- tetragonal WRu$_3$FeSi$_5$ (#99): GGA-PBEsol formation energy -0.51 eV/atom
- monoclinic BaZnGeS$_4$ (#11): r²SCAN formation energy -1.13 eV/atom
- trigonal PtAuSb$_2$ (#164): LDA formation energy -0.14 eV/atom
- tetragonal SrMoNO$_2$ (#123): optB88-vdW (remark: doubtful: it includes the strain energy of another functional's geometry) formation energy -2.31 eV/atom
- monoclinic Mn$_4$Fe$_8$NiPt (#5): GGA-PBEsol (remark: doubtful) formation energy 0.00 eV/atom
- rhombohedral ScTlS$_2$ (#166): r²SCAN formation energy -1.60 eV/atom
- YAlTa2O8 (P2): r²SCAN (remark: doubtful: it includes the strain energy of another functional's geometry) formation energy -3.34 eV/atom
- tetragonal LaZnAl$_2$Ga (#107): vdW-DF-C09 formation energy -0.50 eV/atom
- triclinic Mg$_2$Hg$_4$Se$_5$S (#1): r²SCAN formation energy -0.65 eV/atom
- MgNi2Al (P4/mmm): RPA@r²SCAN formation energy -0.40 eV/atom
- Ba2PbWO6 (C2/m): GGA-PBEsol formation energy -2.39 eV/atom
- Sc2Ir11AuIn2 (I4/mmm): GGA-PBEsol formation energy -0.22 eV/atom
- Ta5AlC2 (P-6m2): r²SCAN formation energy -0.50 eV/atom
- tetragonal Mn$_4$Co$_5$ (#139): HSE formation energy -0.17 eV/atom
- NbTi2O6 (P42/mnm): r²SCAN formation energy -3.19 eV/atom
- tetragonal Zr$_5$Cu$_2$In (#139): GGA-PBEsol formation energy -0.20 eV/atom
- tetragonal MgAg$_2$SnSe$_4$ (#82): r²SCAN+SOC formation energy -0.59 eV/atom
- hexagonal W$_4$GaGeC$_2$ (#187): MACE-MPA-0 (machine-learned potential) formation energy 0.06 eV/atom
- monoclinic Hg$_3$Zn$_2$S$_5$ (#8): GGA-PBEsol formation energy -0.42 eV/atom
- cubic Cs$_2$ScAgF$_6$ (#225): HSE formation energy -3.11 eV/atom
- cubic PtMg$_7$ (#225): optB88-vdW (remark: doubtful: it includes the strain energy of another functional's geometry) formation energy -0.19 eV/atom
- hexagonal VC (#194), starting from the NiAs-type structure: WC (remark: doubtful: it includes the strain energy of another functional's geometry) formation energy -0.24 eV/atom [observed: VC (B1, Fm-3m): formation enthalpy = -105.1 kJ/mol, or -0.5446 eV/atom (298 K)]
- trigonal ReW$_3$Se$_7$Te (#156): HSE06+D3(BJ) formation energy -0.47 eV/atom
- monoclinic Cu2ZnGeS2Te2 (C2): LDA (remark: doubtful: it includes the strain energy of another functional's geometry) formation energy -0.30 eV/atom
- orthorhombic Au$_4$AgGa (#65): MACE-MPA-0 (machine-learned potential) formation energy -0.07 eV/atom
- cubic Hf$_3$NbN (#221): HSE (remark: doubtful: it includes the strain energy of another functional's geometry) formation energy -0.78 eV/atom
- hexagonal Ir6CrTi (P-6m2, #187): TPSS (remark: doubtful: it includes the strain energy of another functional's geometry) formation energy -0.45 eV/atom
- La2Pd2Cu (C2/m): r²SCAN+SOC (remark: doubtful: it includes the strain energy of another functional's geometry) formation energy -0.65 eV/atom
- monoclinic Nb6C5 (C2/m): optB86b-vdW (remark: doubtful: it includes the strain energy of another functional's geometry) formation energy -0.71 eV/atom
- rhombohedral PbB$_2$ZrO$_6$ (#148): MACE-MPA-0 (machine-learned potential) formation energy -2.65 eV/atom
- tetragonal K$_2$InBr$_4$Cl (#107): r²SCAN formation energy -1.63 eV/atom
- rhombohedral RuPt$_3$GeSi$_3$ (#146): MACE-MPA-0 (machine-learned potential) formation energy -0.42 eV/atom